Calculated properties

1. RbLiSnF6 (rubidium lithium tin fluoride) (space group P312), (11-20) facet, slab thickness = 8.1 Å: PBEsol surface energy σ 0.67 J m-2
2. Cu4As (space group I4/m), (110) surface, 8.2 Å film: PET-MAD-S 1.6 (machine-learned potential) surface energy σ 0.19 J m-2
3. Mg3Y3Pd2Au intermetallic (space group P-62m), (10-10) facet, slab thickness = 19.3 Å: r2SCAN+SOC surface energy σ 1.22 J m-2
4. Sr2Pd intermetallic (space group I4/mcm), (101) facet, slab thickness = 12.7 Å: PBEsol surface energy σ 0.51 J m-2
5. Nb2O3 (niobium oxide) (space group C2/c), (110) facet, slab thickness = 8.8 Å: SevenNet-l3i5 (machine-learned potential) surface energy σ 1.40 J m-2
6. CaIr2GaSi (calcium iridium gallium silicide) (space group P4/nmm), (100) facet, slab thickness = 6.2 Å: r2SCAN surface energy σ 1.59 J m-2
7. Nb4W3 intermetallic (space group R-3m), (0001) facet, slab thickness = 13.0 Å: r2SCAN surface energy σ 3.32 J m-2
8. YSeO3F (space group P21/c), (001) surface, 3.5 Å film: PBEsol surface energy σ 0.36 J m-2
9. Ge2 Mo1 Si4 W2(110) surface (space group I4mm), slab thickness = 4.6 Å: PBEsol surface energy σ 2.23 J m-2
10. SrLa2Ag intermetallic (space group P4mm), (110) facet, slab thickness = 8.0 Å: HSE03 (remark: doubtful: it includes the strain energy of another functional's geometry) surface energy σ 0.57 J m-2
11. BaCdS2 (barium cadmium sulfide) (space group Pnma), (001) facet, slab thickness = 20.7 Å: PET-OMat-S+D3(BJ) (machine-learned potential) surface energy σ 0.64 J m-2
12. Cl4 Cs2 O2 Pu1(001) surface (space group C2/m), slab thickness = 17.7 Å: vdW-DF2 (remark: doubtful: it includes the strain energy of another functional's geometry) surface energy σ 0.14 J m-2